Calculated properties

## clean InP(110), etch step (*Cl)(*PCl)InCl2 → the surface without it + InCl3(g) (InCl3 leaving; once the site has reacted with 3 Cl2), 1.47 nm² surface cell
HSE06-D3(BJ)//r2SCAN+rVV10 results
remark: not checked against measurements; a lower path may exist; it's only for a move to another site; the saddle may be that of another motion
forward activation energy: 0.62 eV
reverse activation barrier relative to the adsorbed products: 0.62 eV
overall activation barrier including product desorption (maximum energy increase from any state to a subsequent one): 1.82 eV

## clean Si(100)-p(2×2) with buckled dimers, Ta atom (bonded to 4 N, and to Si of the surface) of intact adsorbed Ta(NtBu)(NEt2)3, adsorbed at an areal density of 0.42/nm²
r2SCAN ΔSCF on r2SCAN+rVV10 geometries results
remark: its lab check passed, but had no case like this; its calibration, in a metal, may not carry over; at best metastable, as a reacted form is lower; less sure, as electrons probably drifted into a level that the hole pulls down; less sure for a transition metal in a compound
Ta 4f7/2 binding energy (referenced to the vacuum level of the adsorbate-free surface, calibrated to one measured line): 29.61 eV